Computed values

Q: What does PBEsol on HSE06 geometries give for W at an interstitial site in wurtzite gallium mononitride (charge +1, spin 1/2, about Cs symmetry, nucleus: Ga with 4 N at 1.88 to 1.96 Å, 3.51 Å from the atom with the most spin)?
A: The nuclear quadrupole coupling constant (NQCC) of gallium-69 is 15.4 MHz and the site spin magnetisation (Voronoi-cell integration) is 0.006 electrons.

Q: What does r2SCAN ΔSCF on r2SCAN+rVV10 geometries give for an N atom (bonded to 2 O and La of the surface) of reacted NF3 (split into NO (with O from the slab, on La and O) and 3 × F (on La)) on bare hexagonal La2O3(0001) (coverage 0.83 per nm²) (remark: not checked against measurements; other products may be lower; a little less sure, as it converged slowly)?
A: The ΔE$_{B}$(N 1s) relative to N bound to 3 F in NF$_{3}$(g) is -7.03 eV and the final-state component ΔE$_{final}$ of the N 1s shift from N bonded to 3 F in NF$_{3}$ gas is -3.59 eV.

Task: estimate the RPBE result for Co at the Mo(110)/TiN(111) coincidence interface with N-terminated TiN (1 solute per 0.98 nm², 14:13 surface unit cell match, twist angle 0.8°, TiN strain 0.2% and -2.7%) (remark: the same calculation in r2SCAN missed its lab check; an idealized interface, with no sites tried inside the TiN; the fracture surfaces are metastable).
Answer: Rice-Wang change in work of separation per solute atom, solute on the TiN fracture surface (negative if embrittling) -0.85 eV

Q: What does RPBE ΔSCF on r2SCAN+rVV10 geometries give for a C atom (in a molecule with no bond to the surface; bonded to 3 H and N; one of 4 alike) of intact adsorbed SiMe2(NMe2)2 on Ru(0001) fully covered with fcc-site H (surface coverage 0.99 nm⁻²) (remark: its lab check passed, but had no case like this; at best metastable, as a reacted form is lower)?
A: The C 1s core-level binding energy relative to E$_{F}$ (calibrated against one experimental peak) is 285.28 eV.

Q: What does HSE06 on r2SCAN+rVV10 geometries give for Mg/Ta co-doped tetragonal HfO$_{2}$ (P42/nmc) with 3.12% Mg and 6.25% Ta on the cation sites (unstressed, disorder represented by a single Hf$_{29}$Ta$_{2}$MgO$_{64}$ quasirandom cell) (remark: the same calculation in r2SCAN+rVV10 missed its lab check)?
A: The energy relative to the polar o-phase (Pca2_1) is 64.4 meV per formula unit.

Q: What does RPBE give for Sn diffusion along the coincidence interface of Rh(111) with O-terminated α-quartz SiO2(0001) (matched at 13:4 surface cells, rotated by 13.9°, SiO2 strained by -1.5% and -1.5%) (remark: the same calculation in r2SCAN missed its lab check; an idealized interface)?
A: The substitutional tin energy relative to the most stable tin state there is 0.00 eV and the energy difference between the substitutional Sn–vacancy pair on Rh sites and the most stable state of Sn there is 0.12 eV.

Task: estimate the transition-state theory on rev-vdW-DF2//r2SCAN+rVV10 result for the reaction O-GeCl3* + H2O → O-GeCl2(OH)* + HCl (co-reactant's ligand exchange; following O-H* + GeCl4 → O-GeCl3* + HCl; the grafted Ge is bonded to one O of the surface) on SiO$_{2}$(101) (α-cristobalite, 4.9 single silanols/nm²) (lateral cell size 1.63 nm²) (remark: r2SCAN+rVV10 missed its lab check on barriers).
Answer: log10 surface reaction rate constant (s⁻¹, from the adsorbed state, 300 °C) 4.9 and log10 surface reaction rate constant (s⁻¹, from the adsorbed state, 400 °C) 5.7

Q: What does transition-state theory on HSE06-D3(BJ)//r2SCAN+rVV10 give for the reaction AsH3(g) → AsH2* + H* (dissociative adsorption; AsH2 goes to the Al rest atom and H to the Al adatom) at an adatom and the nearest rest atom (bare Al and bare Al) on clean AlN(0001)-2×2 with Al adatoms (1.00 nm² cell) (remark: r2SCAN+rVV10 missed its lab check on barriers; one fragment hasn't reached its own site)?
A: The log10 surface reaction rate constant (s⁻¹, from the adsorbed state, 1100 °C) is 11.3, the log10 surface reaction rate constant (s⁻¹, from the adsorbed state, 1350 °C) is 11.6 and the log10 surface reaction rate constant (s⁻¹, from the adsorbed state, 1600 °C) is 11.8.

Task: estimate the detailed balance with unit sticking on optB88-vdW//rev-vdW-DF2 result for C$_{6}$H$_{6}$ on Pt(111) (remark: the same calculation in rev-vdW-DF2 missed its lab check on binding energies).
Answer: desorption rate constant at 200 °C, log10(k/s⁻¹) -1.1, desorption rate constant at 300 °C, log10(k/s⁻¹) 2.2 and desorption rate constant at 400 °C, log10(k/s⁻¹) 4.5

Task: estimate the r2SCAN+rVV10 result for the reaction P-O + H2S → P-SH + H-O of one molecule with one P-O bond in phosphosilicate glass (P/Si molar ratio 0.125, simulated as Si$_{32}$P$_{4}$O$_{74}$) (attack on P with 4 O ligands, at one bond of length 1.58 Å selected for a low TS, leaving O attached to 1 P and 1 Si at 143° relative to the bond) (remark: the glass is a bond-switching model).
Answer: ΔZPE of the pre-reaction complex (vs. free molecule + bare glass) 0.06 eV and ZPE correction to the reaction energy (from the gas-phase molecule and pristine glass) 0.14 eV

Task: estimate the r2SCAN ΔSCF on HSE06 geometries result for a Si atom (bonded to 1 H at 1.45 Å and 3 O at 1.59 to 1.69 Å; bonded to the added H; 2.3 Å into the amorphous SiO2 from the SiO2/Hf0.5Zr0.5O2 interface nearest the channel's lower face) at interstitial H (charge -1; 2.5 Å into the amorphous SiO2 from the SiO2/Hf0.5Zr0.5O2 interface nearest the channel's lower face) in a stack of Hf$_{0.5}$Zr$_{0.5}$O$_{2}$/SiO$_{2}$ on a (001)-oriented silicon substrate (remark: atoms' shifts narrowly missed their lab check; one small model of the interface; atoms move off their sites; the frozen core made Si's shifts 12% too large in test molecules; includes this model's interface dipole).
Answer: Si 2p CLS vs. the average BE inside defect-free Si 3.50 eV

Q: What does ωB97M-V//ωB97X-D3(BJ) give for the gas-phase ligand exchange IrCl3 + SiH(CH3)3 → IrHCl2 + SiCl(CH3)3 (remark: not checked against measurements; strong spin-orbit coupling is left out)?
A: The heat of reaction ΔH at 298 K is -145.6 kJ mol⁻¹, the Δ$_{r}$G(100 °C, 1 bar) is -145.0 kJ mol⁻¹, the Δ$_{r}$G(200 °C, 1 bar) is -145.1 kJ mol⁻¹, the Δ$_{r}$G(300 °C, 1 bar) is -145.4 kJ mol⁻¹ and the Δ$_{r}$G(400 °C, 1 bar) is -145.6 kJ mol⁻¹.

Q: What does ωB97M-V//r2SCAN+rVV10 give for the etch reaction PbF2(s) + 2 HNMe2(g) → Pb(NMe2)2(g) + 2 HF(g) of PbF$_{2}$ (bulk) (Fm-3m) (remark: only r2SCAN+rVV10 has a lab check's verdict)?
A: The energy change of the overall reaction per etched atom is 4.32 eV.

Task: estimate the transition-state theory on r2SCAN+rVV10 result for a single Ag atom adsorbed on Si(111) with a monolayer of Cl (one atop each top-layer Si atom) (remark: this method missed its lab check on barriers; may depend on the cell and k-mesh).
Answer: hopping rate per path in the easiest direction at 25 °C 8.8e+09 s⁻¹, hopping rate per path in the easiest direction at 100 °C 2.5e+10 s⁻¹ and hopping rate per path in the easiest direction at 250 °C 8.6e+10 s⁻¹

Q: What does PBEsol on r2SCAN+rVV10 geometries give for a shorted capacitor of polar (Pca21) Hf0.5Zr0.5O2 (111) between Pt(111) electrodes (6 cation planes thick, ordered alloy, fcc Pt strained to fit the film, abrupt single-domain model, polarization counted from cubic fluorite, with 1/2 N added for each outermost cation at its top interface, polarized toward the top interface) (remark: not checked against measurements; an electrode reconstructed; an electrode reconstructed in the reference capacitor)?
A: The Δ(E$_{CBM}$ − E$_{F}$) at the top interface relative to the stoichiometric termination is -0.28 eV.

Q: What does PBE0-D3(BJ)//ωB97X-D3(BJ) give for the gas-phase dissociative ionization e⁻ + WCl5(NiPr2) → WCl5⁺ + NiPr2 + 2 e⁻ (remark: not checked against measurements)?
A: The reaction threshold energy from thermochemistry at 0 K is 10.38 eV.